Q: What does r2SCAN+SOC give for a neutral native vanadium interstitial in tantalum niobium vanadium carbide (Ta3NbV2C3) (No. 8) (27 atoms/cell)?
A: The density of states within about 0.4 eV of the Fermi energy is 0.401 states/eV per atom.

Q: What does DFT-PBEsol give for a neutral Au-on-Ge antisite in SrAuAl4Ge2 (R-3m) (32-atom cell, from the pure elements)?
A: The defect formation energy is 0.04 eV.

Task: estimate the DFT-PBEsol result for Be incorporated on the Al sublattice (Be_Al) (site 1 of 2) in ordered In0.375Ga0.375Al0.25As (No. 8) (1 out of 6).
Answer: energy of substitution 1.15 eV

Task: estimate the DFT-PBEsol result for the (10-10) surface of ScAgGa (P-62m) (19.2 Å film) (remark: doubtful).
Answer: density of states within about 0.2 eV of the Fermi energy 0.546 states/eV per atom

Task: estimate the r2SCAN+D3(BJ) result for the (101) surface of Rb4SSe (P4/mmm) (4.5 Å film).
Answer: electron affinity χ 0.87 eV

Q: What does DFT-r2SCAN give for P incorporated on the N sublattice (P_N) (site 2 of 5) in strontium gallium nitride (Sr3Ga3N5) (No. 2) (1 out of 20)?
A: The lattice parameter along the a axis is 5.972 Å, the lattice parameter b is 7.319 Å, the lattice parameter c is 8.771 Å, the average bond length at the dopant site (2 nearest neighbors) is 2.282 Å and the ΔV_atom/V_atom is 2.849 %.

Q: What does DFT (LDA) give for a neutral interstitial H atom (H_i) in TiAl5 intermetallic (No. 65) (36 atoms/cell)?
A: The density of states within about 0.4 eV of the Fermi energy is 0.562 states/eV per atom.

Task: estimate the HISS result for Cu incorporated on the Pd sublattice (Cu_Pd) in palladium boride (Pd2B) (No. 58) (1 out of 16).
Answer: density of states within about 0.4 eV of the Fermi energy 0.199 states/eV per atom

Q: What does DFT-HSE06 give for a (110)-oriented surface of Sr8Ca intermetallic (No. 139) (t_film = 17.6 Å)?
A: The density of states within about 0.2 eV of the Fermi energy is 1.108 states/eV per atom.

Task: estimate the DFT (LDA) result for a sheet of VMoNbS6 (Cm) (1 layer).
Answer: IP 6.13 eV

Task: estimate the TASK result for indium chromium oxide (In2CrO6) (No. 121).
Answer: strong-absorption edge at α = 10 × 10⁴ cm⁻¹ 2.909 eV, 589 nm reflectivity 17.59 %, 589 nm refractive index 2.445, imaginary part of the refractive index at 589 nm 0.000, 193 nm refractive index 1.713 and imaginary part of the refractive index at 193 nm 1.073

Q: What does PET-OMat-S (machine-learned potential) give for P incorporated on the Se sublattice (P_Se) in zirconium gallium selenide (ZrGaSe) (No. 129) (1 out of 8)?
A: The energy of substitution is 0.70 eV.

Task: estimate the DFT-PBEsol result for the neutral As vacancy (V_As) (next to 3 Al and 1 In) in ordered In0.25Al0.75As (No. 24) (32-atom cell, chemical potentials of the pure elements).
Answer: defect formation energy 3.23 eV

Q: What does DFT-HSE06 give for the neutral C vacancy (V_C) (next to 3 Mo and 3 Nb) in ordered Ta0.5Nb0.5MoC (No. 156) (24 atoms/cell)?
A: The density of states within about 0.4 eV of the Fermi energy is 0.401 states/eV per atom.

Task: estimate the PET-MAD-S 1.6+D3(BJ) (machine-learned potential) result for ordered AtBr0.5Cl2.5 (No. 8).
Answer: heat of formation -0.44 eV/atom

Task: estimate the DFT-PBEsol result for a (110)-oriented surface of cesium nickel sulfide (Cs2Ni3S4) (No. 69) (t_film = 10.1 Å).
Answer: work function Φ 3.64 eV

Task: estimate the PET-OMat-S (machine-learned potential) result for a (110)-oriented surface of LaTa2Fe3 intermetallic (No. 123) (t_film = 8.6 Å).
Answer: surface energy per unit area 1.55 J/m²

Q: What does DFT-r2SCAN give for the neutral Co vacancy (V_Co) in TiCoAl4 intermetallic (No. 38) (36 atoms/cell)?
A: The average nearest-neighbor outward relaxation at the defect site is 0.025 Å and the largest displacement magnitude among host-lattice atoms is 0.103 Å.

Q: What does r2SCAN+D3(BJ) give for an ultrathin sheet of Sb2AsSe2 (No. 12) (1L)?
A: The heat of formation is -0.04 eV/atom.

Q: What does DFT-PBEsol give for Ni3Pb intermetallic (No. 221) (remark: doubtful: the average over energy may be far from the value at the Fermi level itself, and can even change the other way)?
A: The density of states within about 0.4 eV of the Fermi energy is 0.918 states/eV per atom.

Q: What does DFT-PBEsol give for a (110)-oriented surface of half-Heusler HfRuSb (t_film = 8.8 Å)?
A: The density of states within about 0.2 eV of the Fermi energy is 1.016 states/eV per atom.

Q: What does AM05 give for Se incorporated on the Al sublattice (Se_Al) (4-fold site) in calcium aluminum oxide (Ca2Al2O5) (No. 46) (1 out of 8) (remark: doubtful)?
A: The calculated largest spacing between adjacent energy levels near the Fermi level is 1.649 eV.

Q: What does GAM give for a (100)-oriented slab of InSnBi intermetallic (t ≈ 9 Å, outermost In atoms replaced with Au) (remark: doubtful)?
A: The density of states within about 0.2 eV of the Fermi energy is 0.525 states/eV per atom.

Task: estimate the DFT-HSE06 result for a neutral O interstitial in MgAuSe2O6 (P-1) (30-atom cell) (remark: doubtful: the average over energy may be far from the value at the Fermi level itself, and can even change the other way).
Answer: density of states within about 0.4 eV of the Fermi energy 0.091 states/eV per atom

Q: What does DFT-r2SCAN give for a (010)-oriented surface of cesium copper arsenide (CsCuAs) (No. 12) (t_film = 6.2 Å)?
A: The mean nearest-neighbour (NN) spacing is 2.685 Å, the film thickness measured between the outermost atomic centers is 5.204 Å and the minimum atomic pair distance r_min is 2.254 Å.

Task: estimate the DFT-HSE06 result for Si incorporated on the Ga sublattice (Si_Ga) (next to 6 Co and 2 Fe) in FeCo5Ga6 intermetallic (No. 12) (1 out of 12).
Answer: density of states within about 0.4 eV of the Fermi energy 0.202 states/eV per atom

Task: estimate the DFT-HSE06 result for Sc3Ni2Ga intermetallic (No. 123).
Answer: density of states within about 0.2 eV of the Fermi energy 0.451 states/eV per atom

Q: What does HLE17 give for a neutral S-on-Br antisite in a sheet of ZrSHBr (48-atom cell)?
A: The cell spin magnetic moment is 1 Bohr magnetons and the highest spin magnetic moment among all atomic sites is 0.058 Bohr magnetons.

Q: What does BEEF-vdW give for the neutral Cu vacancy (V_Cu) (site 2 of 3) in copper niobium tungsten telluride (Cu6NbWTe8) (No. 115) (32 atoms/cell)?
A: The density of states within about 0.4 eV of the Fermi energy is 0.448 states/eV per atom.

Q: What does r2SCAN+rVV10 give for a (10-11)-oriented surface of hexagonal MgB2 (t_film = 8.5 Å)?
A: The calculated band-gap energy is 0.00 eV.
In experiments on bulk MgB2 (P6/mmm), the band gap is 0 eV (a metal, no gap).

Q: What does DFT-HSE06 give for Ir incorporated on the Co sublattice (Ir_Co) in cobalt zirconium silicide (Co2ZrSi2) (No. 139) (25% Ir doping)?
A: The density of states within about 0.4 eV of the Fermi energy is 0.302 states/eV per atom.

Task: estimate the vdW-DF3-opt1 result for a (11-20)-oriented surface of BaNiCu2 intermetallic (No. 166) (t_film = 6.2 Å).
Answer: work function Φ 3.27 eV